Calculated properties

binary-encounter-Bethe (BEB) theory on G0W0 levels//ωB97X-D3(BJ) gives gaseous Pb(OH)3 (name: trihydroxolead) (remark: not checked against measurements; too low, as an outer core shell is left out) a total ionization cross section at an incident electron energy of 10 eV of 0.0191 Å², a total ionization cross section at an incident electron energy of 12 eV of 0.269 Å², a total ionization cross section at an incident electron energy of 15 eV of 1.41 Å², a total ionization cross section at an incident electron energy of 20 eV of 3.57 Å², a total ionization cross section at an incident electron energy of 30 eV of 6.62 Å² and a total ionization cross section at an incident electron energy of 50 eV of 9.37 Å².

HSE06 predicts that an Y atom occupying a Hf lattice site in HfSiO₄ (hafnium silicate) (space group I4₁/amd) (charge 0, spin 1/2, about C1 symmetry, nucleus: Hf with 8 O at 2.04 to 2.29 Å, 2.11 Å from the atom with the most spin) (remark: the defect's images may have set the spin's place; the isotropic part lacks core polarization) has an isotropic hyperfine coupling constant of ¹⁷⁷Hf of -18.1 MHz and a dipolar ¹⁷⁷Hf hyperfine coupling constant T (A∥ = a_iso + 2T) of -0.67 MHz.

PBEsol gives the (211) twin boundary in θ-CuAl₂ with Ta at the Al site (GB solute coverage = 1.36 atoms nm⁻²) (remark: not checked against measurements; may include another fault beside the boundary) a segregation energy at the most favourable site relative to the corresponding bulk CuAl₂ site, negative if bound of -0.63 eV.

DD-RSH-CAM + a hydrogenic model with r2SCAN's band mass predicts that a Br atom occupying a Se lattice site in ordered Mg₀.₂₅Zn₀.₇₅Se (space group P-43m) (ordered phase of the alloy) (remark: this method missed its lab check) has a donor level (+1/0) above Ev of 3.34 eV and a donor level (+1/0) below Ec of 0.03 eV.

optB88-vdW on rev-vdW-DF2 geometries gives an ordered monolayer of the alkyne C14H26 (R-C≡CH → RCC* + ½ H2, R = dodecyl) on bare Au(111) (5.49 molecules per nm², 2 per cell) (remark: this kind of calculation missed its lab check; such changes were mostly too negative; noisy by about 0.05 eV; without the herringbone reconstruction) a Φ_coated − Φ_uncoated of -2.21 eV.

LAK on r2SCAN geometries gives an In atom (bonded to 6 O at 2.13 to 2.25 Å) in amorphous multicomponent oxide with In, Ga and Zn cations in a mole ratio of 2:1:2 (defect-free, melt-quenched sample 7) (remark: such values missed their lab check, which had only other elements; a learned potential made the glass) a QCC C_Q for In-115 of 144 MHz.

rev-vdW-DF2//r2SCAN+rVV10 gives the reaction N-H* + AlMeCl2 → N-AlCl2* + CH4 (first ligand exchange) on β-Si₃N₄(0001) terminated with 6.0 NH₂ and 6.0 NH groups per nm² (slab area 1.50 nm² per cell) (remark: not checked against measurements) a reactant adsorption energy (negative if bound) of -1.91 eV, a ΔE_rxn (separated reactants → separated products) of -1.26 eV, a final-state energy with the by-product desorbed, referenced to the isolated reactants (best site found) of -2.32 eV, a reaction energy ΔE from non-interacting reactants to adsorbed products, desorption not included of -1.40 eV and a desorption energy of the gas-phase product of 0.14 eV.

optB86b-vdW predicts that a bilayer of MoSSe (Se-Mo-S from the bottom) on MoSSe (S-Mo-Se from the bottom) midway between AbA BcB and AbA CaC stacking (under a normal load of 8 GPa, stacking sequence read from the bottom, uppercase = anion) (remark: not checked against measurements; sensitive to the choice of valence shells) has an enthalpy relative to AbA BcB stacking of 61.91 meV per unit cell and an interlayer gap Δz between the interfacial atomic planes of 2.798 Å.

r2SCAN+rVV10 gives Si(111), with one F on each top Si atom, after adsorbing 1.7 F per nm² (1.15 nm² cell) (remark: a rebuilt layer, which a real surface needn't reach) a mean net atomic charge (Bader) before modification, surface Si that gains 1 added F neighbours of 0.88 e, a mean atoms-in-molecules (AIM) Bader charge after the modification for surface Si having 1 added F in its coordination shell of 1.60 e, a mean Si–Si back-bond length before modification, for back bonds that stay intact, surface Si bonded to 1 of the added F of 2.345 Å and a mean Si–Si back-bond length after modification, intact back bonds of surface Si bonded to 1 added F of 2.337 Å.

LC-ωPBE-D3(BJ)/SMD//B3LYP-D4 gives Ga–N bond cleavage in Ga(NH₂)₂(NH₃)-NHGa(NH₂)₂(NH₃) (a cluster model of GaN) by HF together with H₃O⁺ in aqueous solution (microsolvated by 3 additional H2O, c(preassociated etchant) = 1 mol/L, entering ligand first adds to the metal center) (remark: this method missed its lab check; includes the metal's uptake of water; the metal may hold too few waters; forms with a further bridge, which can be much lower, were left out) a free energy of the pre-reaction complex with respect to the isolated reactants at 25 °C of -309.8 kJ/mol, a ΔG‡(TS1) vs. separated reactants (Ga–F formation, 25 °C) of -283.6 kJ/mol, a ΔG of the intermediate vs. separated reactants (bond intact, new ligand other than H2O on the metal, 25 °C) of -327.9 kJ/mol, a relative free energy of TS2 at 25 °C (Ga-N cleavage, separated reactants taken as zero) of -259.7 kJ/mol and a ΔG of the product complex vs. separated reactants (25 °C) of -335.2 kJ/mol.

ωB97M-V//r2SCAN+rVV10 gives the reaction PH3(g) → PH2* + H* (dissociative adsorption; PH2 goes to the In atom and H to the As atom) at two bonded surface atoms (bare In and bare As) on clean InAs(110) (1.57 nm² cell) (remark: not checked against measurements) an adsorption energy before reaction (negative if bound) of -0.69 eV and an energy change on going from the separated reactants to the product of -0.49 eV.

ωB97M-V/C-PCM//B3LYP-D4 predicts that Si–Si bond scission by OH⁻ in water for the silicon model cluster Si(SiH₃)F₂–SiH₃ (4 extra explicit H2O, [etchant] = 1 M, associative pathway) (remark: this method missed its lab check) has a Gibbs free energy barrier at 25 °C (largest rise from the reactants or any preceding minimum) of 42.2 kJ/mol and a per-bond log10 TST rate (rate in s⁻¹) for 1 M etchant at T = 25 °C of 5.4.

PBEsol on HSE06 geometries gives a Be atom occupying a Si lattice site neighboring a Mg atom occupying a Si lattice site in 4H-silicon carbide (space group P6₃mc) (4H polytype, charge 0, spin 1, on the hexagonal site of Si and the hexagonal site of Si, about C1 symmetry, nucleus: C with 4 Si at 1.88 to 1.90 Å, 2.91 Å from the atom with the most spin) (remark: may be spin-contaminated) an A_iso(¹³C) of 4.74 MHz, a ¹³C anisotropic hyperfine parameter b (A∥ = a + 2b) of 4.79 MHz and an atomic spin population (Voronoi partitioning) of 0.093 electrons.

r²SCAN predicts that a suspended (110)-oriented film, 1.14 nm in thickness, of WSi₂ (tungsten disilicide) (space group I4/mmm) (5 atomic layers thick, top surface covered by an ordered hydrogen overlayer at 5.6 atoms nm⁻²) (remark: this method missed its lab check on elements' work functions) has an electron work function W, mean of the top and bottom sides of 4.72 eV.

LAK on r2SCAN geometries predicts that a Zn atom (bonded to 4 O; 2.87 Å from the defect) at an O vacancy holding two H (charge 0; as two H on metals; the missing O was bonded to 2 Ga and 1 Zn; nearest metals Ga at 1.8 Å, Ga at 1.9 Å, Zn at 2.4 Å, Zn at 2.6 Å and Ga at 3.4 Å) in amorphous ternary oxide containing gallium and zinc in a mole ratio of 1 to 1 (remark: such values missed their lab check; a learned potential made the glass; includes a lasting rearrangement of the glass; the sign means little, as η is near 1) has a zinc-67 quadrupolar coupling C_Q of 37.1 MHz.

LAK on r2SCAN geometries gives an In atom (bonded to 6 O at 2.08 to 2.41 Å) (the higher in coupling of 2 such) in amorphous ternary oxide containing indium and zinc in a mole ratio of 2 to 1 (defect-free, melt-quenched sample 7) (remark: such values missed their lab check, which had only other elements; a learned potential made the glass) a QCC C_Q for In-115 of -219 MHz.

LAK on r2SCAN geometries gives an H atom (of a hydroxyl; nearest O at 1.017 and 1.59 Å; its O has Zn at 2.02 Å (which has 4 O), In at 2.19 Å (6 O), In at 2.25 Å (6 O)) at interstitial H (charge +1; as a hydroxyl; nearest metals Ga at 2.5 Å, In at 2.6 Å, Zn at 2.7 Å, In at 2.8 Å and Ga at 2.8 Å) in amorphous In-Ga-Zn oxide (In:Ga:Zn = 2:3:1) (remark: such values missed their lab check, which had only other elements; a learned potential made the glass) a nuclear quadrupole coupling constant C_Q of ²H of 0.153 MHz and an EFG asymmetry parameter η of 0.07.

PBEsol on r2SCAN geometries gives Ca on Si's site in TiSi2 (space group Fddd) (rich limits set by the pure elements or spontaneous vacancies, ignoring other compounds) (remark: not checked against measurements) a dissolution energy of Ca from bulk Ca (Ti-rich) of 2.21 eV and a dissolution energy of Ca from bulk Ca (Si-rich) of 3.21 eV.

r²SCAN gives an In atom (bonded to 7 O; to 6 O without the defect; 3.50 Å from the defect) at interstitial H (charge -1; as a hydroxyl; nearest metals In at 2.5 Å, Ga at 2.7 Å, In at 2.8 Å, In at 2.8 Å and Ga at 2.9 Å) in amorphous ternary oxide containing indium and gallium in a mole ratio of 2 to 1 (remark: not checked against measurements; a learned potential made the glass; it may ionize in a larger cell; metals trap two of the electrons, and in HSE06 such forms are almost never as stable as charge +1; includes a lasting rearrangement of the glass; without the cell's charged background, about 0.2 eV higher per unit of positive charge; with the core hole its sign may differ) an initial-state In 1s core-level binding energy shift relative to the In average in the defect-free film of -0.16 eV and an initial-state ΔBE(In 1s) vs. the same atom without the defect of -0.19 eV.

r²SCAN predicts that an O atom (bonded to 4 In; 3.61 Å from the defect) at an O vacancy (charge +2; the missing O was bonded to 4 In; nearest metals In at 2.3 Å, In at 2.5 Å, In at 2.5 Å, In at 2.7 Å and In at 3.7 Å) in amorphous In₂O₃ (remark: such values missed their lab check; a learned potential made the glass) has a C_Q(¹⁷O) of 2.96 MHz and an EFG asymmetry parameter η of 0.72.

r²SCAN predicts that wurtzite-structure ZnO with 25% of its cation sites occupied by Ca (biaxially strained (-2%) (0001) film, single Zn₃₆Ca₁₂O₄₈ SQS, coherent polarization reversal through the layered hexagonal phase) (remark: not checked against measurements) has an energy barrier for polarization reversal of 220.1 meV per formula unit, an energy difference between the reversed and initial states at fixed dopant positions of 5.6 meV per formula unit and a spontaneous polarisation along c, taken as half the switched charge of 80.5 μC/cm2.

HSE06 ΔSCF on r2SCAN geometries predicts that an O atom (neighbours Ga at 1.85 Å (which has 4 O), Ga at 1.87 Å (4 O), Ga at 1.93 Å (4 O)) in amorphous Ga₂O₃ (defect-free, melt-quenched sample 6) (remark: not checked against measurements; a learned potential made the glass) has a ΔEB(O 1s) with respect to the pristine-film O average of 0.43 eV.

PBEsol gives B diffusion in the Σ9 symmetric tilt grain boundary of fcc Rh with (114) boundary plane and [1-10] tilt axis (remark: the same calculation in r2SCAN missed its lab check) an interstitial B Em ∥ [1-10] of 0.99 eV and an interstitial B Em ∥ [22-1] of 2.27 eV.

r2SCAN ΔSCF on r2SCAN+rVV10 geometries predicts that an O atom (bonded to C; one of 5 alike) of intact adsorbed W(CO)6 on surface-hydroxylated m-ZrO₂(-111) (4.5 OH_br/nm²) (θ = 0.75 nm⁻²) (remark: its lab check passed, but had no case like this) has an EB(O 1s) (adsorbate-free surface E_vac = 0, calibrated to one experimental line) of 539.03 eV, an EB(O 1s) − EB(substrate O 1s) of 4.37 eV, an initial-state component of the O 1s binding energy shift with respect to the substrate line of 3.58 eV and a final-state (screening) contribution to the O 1s binding energy shift from the substrate line of 0.79 eV.

optB88-vdW//rev-vdW-DF2 gives SiH3SiH2 adsorbed on Si-terminated CoSi2(111) precovered with 2.7 Me-amd per nm² (1.49 nm² cell, Me-amd: N,N'-dimethylacetamidinate) (remark: the same calculation in rev-vdW-DF2 missed its lab check on clean surfaces; the layer rearranges into a higher form than its reference, and a lower one may exist; the layer has a lower arrangement that the search missed) an energy of formation from SiH₄(g) and H₂(g) of -0.70 eV.

ωB97M-V/SMD//B3LYP-D4 predicts that Si-C bond rupture in the SiF₃-CH₂Cl model cluster by acid hydrolysis with H₃O⁺(aq), representing a pristine or plasma-processed low-k film (3 extra explicit H2O, [etchant] = 1 M, associative pathway) (remark: this method missed its lab check; the change with temperature is unreliable; probably too high, as the hydronium must stay beside the bond) has a Gibbs free energy barrier at 80 °C (largest rise from the reactants or any preceding minimum) of 191.6 kJ/mol, a per-bond log10 TST rate (rate in s⁻¹) for 1 M etchant at T = 80 °C of -15.5, a Gibbs free energy barrier at 160 °C (largest rise from the reactants or any preceding minimum) of 208.7 kJ/mol and a per-bond log10 TST rate (rate in s⁻¹) for 1 M etchant at T = 160 °C of -12.2.

r2SCAN+rVV10 predicts that the etch step (*O)2SiF2 + HF(g) + NH3(g) → (*O)SiF3 + *OH + NH3(g) (HF breaking the Si-O back bond, with NH3 as the proton's relay; once the site has reacted with 1 HF) on OH-terminated a-SiO₂, 4.1 OH/nm² (site with one Si atom initially bonded to two F (1.57, 1.57 Å) and two O (1.61, 1.61 Å), 1.45 nm² surface cell) (remark: a proton is already shared or passed in the adsorbed state; one patch of a glass that a learned potential made; one site of one small amorphous model; the surface is metastable, as it has a lower form) has a zero-point contribution to E_coads of both molecules before reaction of 0.19 eV.

HSE06 predicts that a F atom occupying an O lattice site neighboring a P atom occupying a Si lattice site in sinoite (disilicon dinitride oxide) (lowest formation energy configuration for each q) (remark: the supercell may bias an open shell's anisotropy; not checked against measurements) has a min eig(Pij), elastic dipole tensor, q = +1, EF − E_VBM = 0 (positive for expansion) of -0.4 eV, a median eigenvalue of Pij for q = +1 and EF = Ev (positive = lattice expansion) of 2.3 eV and a largest principal value of the elastic dipole tensor in charge state +1 with the Fermi level at the VBM (positive for lattice expansion) of 6.0 eV.

PBEsol predicts that α-PbO2-type TiO2 with 1 In for Ti and 1 F for O in 16 formula units (lowest arrangement found, stress-free) (remark: the same calculation in r2SCAN+rVV10 missed its lab check; these methods wrongly put other TiO2 phases below rutile; the α-PbO2-type cell's phonons weren't tested) has a total energy with respect to the rutile phase of -17.9 meV per formula unit.

PBEsol ΔSCF on r2SCAN+rVV10 geometries gives a Si atom (in Cl3Si; bonded to 3 Cl, and to P of the surface) of reacted SiCl4 (split into Cl3Si (on P) and Cl (on In)) on clean InP(110) slab (θ = 0.68 nm⁻²) (remark: its lab check passed, but had no case like this; other products may be lower) an EB(Si 2p3/2) (adsorbate-free surface E_vac = 0, calibrated to one experimental line) of 107.66 eV.

r2SCAN+rVV10 gives a Ca atom occupying a Ge lattice site in orthorhombic germanium selenide a minimum Ca–Se interatomic distance in charge state 0 of 2.89 Å and an off-center displacement of Ca (charge state 0) of 0.51 Å.

a mean-field microkinetic model on r2SCAN+rVV10//rev-vdW-DF2 (worse than guessing on published processes) predicts that the Mo(PhEt)2/purge/NH₃/purge sequence for thermal Mo ALD on Mo(111) (doses: 10 Pa for 2 s then 100 Pa for 10 s, with 5 s purges, PhEt: ethylbenzene) (remark: this model missed its lab check; the precursor already loosens a ligand as it lands; the model has no sink for the precursor's carbon, so any that stays limits growth; saturation is unsure, as dense layers rebuild the surface; self-limited growth, with solid MoC favoured; not yet steady; growth that counts as self-limited may still rise with the dose) has a net per-cycle Mo growth at 100 °C of 23 atoms/nm² and a net per-cycle Mo growth at 200 °C of 3.9 atoms/nm².